| Compound | Symmetry | System | Theory | Remark | Result |
|---|---|---|---|---|---|
| wurtzite GaN | P63mc | P on N's site next to interstitial F, charge 0, spin 1/2, about Cs symmetry, nucleus: N with 4 Ga at 1.93 to 1.98 Å, 3.19 Å from the atom with the most spin | r²SCAN on HSE06 geometries | this charge is never the stable one; in a test radical the isotropic part was over 25% off the all-electron value | ¹⁴N isotropic hyperfine coupling constant 16.7 MHz; b(¹⁴N) in A∥ = a + 2b 5.01 MHz |
| beta-Si3N4 | P63/m | As on Si's site, charge 0, spin 1/2, about Cs symmetry, nucleus: N with 2 Si at 1.68 to 1.71 Å and 1 As at 1.93 Å, 1.93 Å from the atom with the most spin, mean of 2 alike | hybrid DFT (HSE06) | this charge is never the stable one | ¹⁴N isotropic hyperfine coupling constant 91.9 MHz; b(¹⁴N) in A∥ = a + 2b 10.9 MHz; quadrupolar coupling constant CQ for nitrogen-14 -2.52 MHz; asymmetry parameter η 0.68; site spin magnetisation (Voronoi-cell integration) 0.224 electrons; s-projected spin magnetization within the atom's PAW sphere 0.031 electrons |
| 2H-AlN | - | vacancy–O complex (V_Al–O_N), charge 0, spin 1, about Cs symmetry, nucleus: N with 3 Al at 1.87 to 1.88 Å, with the most spin, mean of 2 alike | DD-PBE0 on HSE06 geometries | - | ¹⁴N isotropic hyperfine coupling constant 14.5 MHz; b(¹⁴N) in A∥ = a + 2b 17.4 MHz; quadrupolar coupling constant CQ for nitrogen-14 5.11 MHz; site spin magnetisation (Voronoi-cell integration) 0.764 electrons |
| sinoite (Si2N2O) | - | vacancy–F complex (V_Si–F_O), charge -2, spin 1/2, about C1 symmetry, nucleus: N with 2 Si at 1.68 Å, with the most spin | PBEsol on HSE06 geometries | - | ¹⁴N isotropic hyperfine coupling constant 38.5 MHz; b(¹⁴N) in A∥ = a + 2b 28.8 MHz; quadrupolar coupling constant CQ for nitrogen-14 3.82 MHz; site spin magnetisation (Voronoi-cell integration) 0.618 electrons |
| 4H-SiC | - | O–N complex (O_C–N_C), 4H polytype, charge 0, spin 1/2, on the hexagonal site of C and the quasi-cubic site of C, about Cs symmetry, nucleus: N with 3 Si at 1.78 to 1.79 Å, part of the defect, 2.73 Å from the atom with the most spin | PBEsol on HSE06 geometries | this charge is never the stable one | ¹⁴N isotropic hyperfine coupling constant 31.3 MHz; b(¹⁴N) in A∥ = a + 2b 2.46 MHz; quadrupolar coupling constant CQ for nitrogen-14 -1.80 MHz; site spin magnetisation (Voronoi-cell integration) 0.072 electrons |
| wurtzite ZnO | P63mc | N on O's site next to a vacancy of O, charge 0, spin 1/2, about Cs symmetry, nucleus: N with 4 Zn at 1.87 to 1.96 Å, part of the defect, 4.55 Å from the atom with the most spin | r²SCAN on HSE06 geometries | this charge is never the stable one; in a test radical the isotropic part was over 25% off the all-electron value | ¹⁴N isotropic hyperfine coupling constant 10.9 MHz; b(¹⁴N) in A∥ = a + 2b 3.79 MHz |
| α-Al2O3 | R-3c | N on O's site next to interstitial H, charge -1, spin 1/2, about C1 symmetry, nucleus: N with 4 Al at 1.82 to 1.89 Å, part of the defect, 3.55 Å from the atom with the most spin | hybrid DFT (HSE06) | this charge is never the stable one | ¹⁴N isotropic hyperfine coupling constant -0.12 MHz; b(¹⁴N) in A∥ = a + 2b 0.09 MHz; quadrupolar coupling constant CQ for nitrogen-14 -0.60 MHz; asymmetry parameter η 0.49; site spin magnetisation (Voronoi-cell integration) -0.001 electrons |
| cubic BN | - | interstitial H, charge 0, spin 1/2, about C3v symmetry, nucleus: N with 4 B at 1.55 to 1.56 Å, 3.66 Å from the atom with the most spin, mean of 3 alike | PBEsol on HSE06 geometries | - | ¹⁴N isotropic hyperfine coupling constant 11.0 MHz; b(¹⁴N) in A∥ = a + 2b 0.42 MHz; quadrupolar coupling constant CQ for nitrogen-14 -0.21 MHz; site spin magnetisation (Voronoi-cell integration) 0.010 electrons |
| α-quartz SiO2 | - | N–Mg complex (N_O–Mg_Si), charge -1, spin 1, about C1 symmetry, nucleus: N with 1 Si at 1.76 Å and 1 Mg at 2.12 Å, part of the defect and with the most spin | PBEsol on HSE06 geometries | - | ¹⁴N isotropic hyperfine coupling constant 13.0 MHz; b(¹⁴N) in A∥ = a + 2b -20.1 MHz; quadrupolar coupling constant CQ for nitrogen-14 -5.05 MHz; site spin magnetisation (Voronoi-cell integration) 1.694 electrons |